Calculated properties

Calculations on the (001) Ruddlesden–Popper Ta₂SrK₂O₇ surface with r²SCAN yield a γ_surf of 0.2 J/m². Calculations on the (210) cubic TiNi₄GeO₈ surface [F4̄3m, cubic] with r2SCAN+U yield a γ_surf of 1.7 J/m². Calculations on the (101) monoclinic strontium tantalum oxide Sr₅Ta₂O₁₀ surface [P2₁, monoclinic] with r²SCAN yield a γ_surf of 0.9 J/m². With r²SCAN, we obtain for the (202̄1) hexagonal Ti₂SiN surface [P6₃/mmc, hexagonal] a γ_surf of 1.8 J/m². Calculations on the (110) surface of CuZn2AlS4 [I-42m] with r²SCAN yield a γ_surf of 0.6 J/m². With r2SCAN+rVV10, we obtain for the (102̄) monoclinic DyHCl₂ surface [P2₁/m, monoclinic] a γ_surf of 0.2 J/m². With r²SCAN, we obtain for the (131) orthorhombic thulium cobalt silicide TmCoSi₂ surface [Cmcm, orthorhombic] (spin-restricted) a γ_surf of 1.6 J/m². With r²SCAN, we obtain for the (100) A15 Mo₃Si surface a γ_surf of 2.8 J/m². Calculations on the (110) monoclinic gadolinium molybdenum oxide Gd₂Mo₃O₁₂ surface [C2/c, monoclinic] with r2SCAN+U yield a γ_surf of 0.6 J/m². With r2SCAN+rVV10, we obtain for the (001) surface plane of tetragonal Ba₂Zn intermetallic [I4/mmm, tetragonal] a γ_surf of 0.3 J/m². With r²SCAN, we obtain for the (010) orthorhombic cesium dysprosium cadmium telluride CsDyCdTe₃ surface [Cmcm, orthorhombic] a γ_surf of 0.2 J/m². Calculations on the (101) Zn₂SiO₄-II surface with r2SCAN+rVV10 yield a γ_surf of 1.3 J/m². With r²SCAN, we obtain for the (21-31) surface of La3YO6 [R-3] a γ_surf of 1.0 J/m². With r2SCAN+rVV10, we obtain for the (010) surface of MgAl2SiN4 [Pmn21] a γ_surf of 2.3 J/m². Calculations on the (001) surface of Ba4Zr3O10 [I4/mmm] with r²SCAN yield a γ_surf of 0.6 J/m². With r²SCAN, we obtain for the (010) surface plane of orthorhombic Y₆CdTl₅ intermetallic [Cmmm, orthorhombic] a γ_surf of 0.8 J/m². With r²SCAN, we obtain for the (100) eta-carbide-type Fe₃W₃N surface a γ_surf of 2.9 J/m². Calculations on the (301) surface plane of tetragonal In₅Bi₃ intermetallic [I4/mcm, tetragonal] with r2SCAN+rVV10 yield a γ_surf of 0.5 J/m². Calculations on the (201̄) surface plane of monoclinic Sr₂AgAl₃ intermetallic [Cm, monoclinic] with r²SCAN yield a γ_surf of 0.6 J/m². With r²SCAN, we obtain for the (013) surface plane of orthorhombic CoNi₂ intermetallic [Immm, orthorhombic] a γ_surf of 2.3 J/m². Calculations on the (110) cubic terbium vanadium oxide Tb₂V₂O₇ surface [Fd3̄m, cubic] with r²SCAN yield a γ_surf of 1.1 J/m². With DFT-LDA, we obtain for the (010) orthorhombic scandium germanide ScGe₂ surface [Cmcm, orthorhombic] a γ_surf of 1.4 J/m². With r²SCAN, we obtain for the (001) monoclinic rubidium gold sulfide RbAuS₃ surface [C2/c, monoclinic] a γ_surf of 0.1 J/m². Calculations on the (202̄1) surface plane of hexagonal Ta₂MnAl₃ intermetallic [P6₃/mmc, hexagonal] with r²SCAN yield a γ_surf of 2.1 J/m². With r2SCAN+rVV10, we obtain for the (001) tetragonal barium indium arsenide BaInAs surface [P4/nmm, tetragonal] a γ_surf of 0.4 J/m². With r2SCAN+rVV10, we obtain for the (110) surface of defect chalcopyrite HgGa2Te4 [I-4] (remark: may be polar) a γ_surf of 0.5 J/m². With r²SCAN, we obtain for the (001) tetragonal HgCu₂SiS₄ surface [I4̄2m, tetragonal] (remark: may be polar) a γ_surf of 1.2 J/m². Calculations on the (010) orthorhombic calcium vanadium nitride Ca₃VN₃ surface [Cmcm, orthorhombic] with r²SCAN yield a γ_surf of 0.8 J/m². Calculations on the (111̄) monoclinic RuAsTe surface [P2₁/c, monoclinic] with r2SCAN+rVV10 yield a γ_surf of 1.4 J/m². With r2SCAN+rVV10, we obtain for the (202̄1) hexagonal lithium niobium boride LiNb₂B₆ surface [P6/mmm, hexagonal] a γ_surf of 3.2 J/m². Calculations on the (101̄1) rhombohedral calcium lead telluride CaPbTe₂ surface [R3̄m, rhombohedral] with r²SCAN yield a γ_surf of 0.4 J/m². With r²SCAN, we obtain for the (010) surface of Cu2HgGeSeS3 [Cm] a γ_surf of 0.5 J/m².